Calculated properties

trigonal C11 Sb1 Ta12 in #164 by r2SCAN → incompressibility 293 GPa
tetragonal Cd1 Mg2 Te3 in #131 by r²SCAN+rVV10 → volume per atom 42.1 Å³ per atom
trigonal Cd3 S1 Te2 in #156 by r2SCAN → electronic part of the relative permittivity at the r²SCAN level 7.15
Al31Bi2Sb15As16 in C2 by HSEsol → volume per atom 25.8 Å³ per atom
tetragonal ordered BeSn0.5Si0.5As2 in #82 by r²SCAN+rVV10 → formation energy per atom -0.26 eV per atom
orthorhombic Co1 Ga1 La1 in #62 by r2SCAN → magnetization M 0.00 Bohr magnetons per atom
CuPt-ordered In0.5Ga0.5As in #160 by r²SCAN+rVV10 → formation energy per atom -0.37 eV per atom
HfZr3C4 in P-6m2 by r2SCAN → formation energy per atom -0.88 eV per atom
trigonal C27 Ca26 Se9 Th1 in #156 by B3LYP → magnetization M 0.00 Bohr magnetons per atom
orthorhombic Ge6 Pt1 Sc2 in #65, (130) surface by r2SCAN → surface energy γ 0.97 J/m^2
rhombohedral ordered Ga0.5Al0.5Sb in #160, H interstitial by the study of a defect (r²SCAN, against HSE06's band edges) → mid-gap defect formation energy in the most favourable chemical-potential limit 1.93 eV
tetragonal N4 Ni14 Ru1 Zn5 in #83, (001) surface by r2SCAN → E_ads(N) from r2SCAN -1.64 eV, E_ads(O) from r2SCAN -0.42 eV, difference in adsorption energies (N minus O) at the r²SCAN level -1.22 eV
Ca2RuCl6 in C2/m by r2SCAN → formation energy per atom -1.97 eV per atom
monoclinic As1 Cd1 La2 P3 in #4 by r2SCAN → elastic shear modulus 40 GPa, E 100 GPa
orthorhombic Ga5 Rh6 Ta1 in #65 by r2SCAN → mass per unit volume 11.33 g/cc, ΔE vs. competing phases 43 meV per atom, E_coh 5.25 eV per atom, electronic density of states at the Fermi level N(E_F) 0.67 per eV per atom
tetragonal Ca4 Sn3 Te7 in #139, H interstitial by r²SCAN+rVV10, against HSE06's band edges → depth of the deepest CTL from the closest band edge 0.21 eV, donor ionisation energy (E_C − E_D) 0.53 eV, acceptor energy level E_A measured from the top of the valence band 0.21 eV, ΔE_form(H_i, q = +1) at the VBM 1.64 eV
inverse trirutile V2WO6, (110) surface, on: anion by r²SCAN+U → E_ads(H) on an anion -0.85 eV
monoclinic Ag1 La3 Sb2 Te2 in #9, (021) surface by r²SCAN+rVV10 → surface energy γ 0.83 J/m^2
tetragonal As2 Ba1 Ir2 in #139 by r²SCAN+rVV10 → magnetization M 0.00 Bohr magnetons per atom
LaCuTeSe in P21/c by HSE06 → calculated bandgap 1.02 eV
orthorhombic Ge2 Sc1 in #63 by r2SCAN → formation energy per atom -0.58 eV per atom
tetragonal Ba3 Ge4 in #136 by PBEsol → elastic shear modulus 23 GPa, E 57 GPa
BaV2P2N in P4/mmm by a learned potential, on a structure that the potential relaxed and DFT didn't → V_MLIP (MLIP-relaxed geometry, not DFT-relaxed) 16.91 Å³ per atom, MLIP formation energy (MLIP-relaxed structure, no DFT relaxation) -1.000 eV per atom, MLIP energy above competing phases (MLIP-relaxed structure, no DFT relaxation) 85 meV per atom
tetragonal Hg1 In2 S6 Ti1 in #141 by HSE06 → calculated bandgap 1.12 eV
tetragonal Nb1 Re4 Ta4 W1 in #139, (118) surface by r2SCAN → surface energy γ 3.49 J/m^2
cubic Eu1 Ge12 Pt4 in #204 by r2SCAN → volume per atom 19.1 Å³ per atom
orthorhombic Bi4 O4 Se3 in #38 by r²SCAN+rVV10 → magnetization M 0.00 Bohr magnetons per atom
tetragonal Al9 Au1 Ga2 Ti4 in #139, (111) surface by r2SCAN → surface energy γ 1.28 J/m^2
Be7O6S in R3 by r²SCAN+rVV10 → mass per unit volume 2.92 g/cc, ΔE vs. competing phases 163 meV per atom, E_coh 5.97 eV per atom
orthorhombic As1 P3 Ta3 V1 in #25, (013) surface by PBEsol → surface energy γ 2.44 J/m^2
tetragonal Mg5 Pb1 Pd5 Rh1 in #123 by r2SCAN → volume per atom 16.2 Å³ per atom
monoclinic Bi2 Cs1 K2 O12 Ta3 in #12 by r2SCAN → formation energy per atom -2.40 eV per atom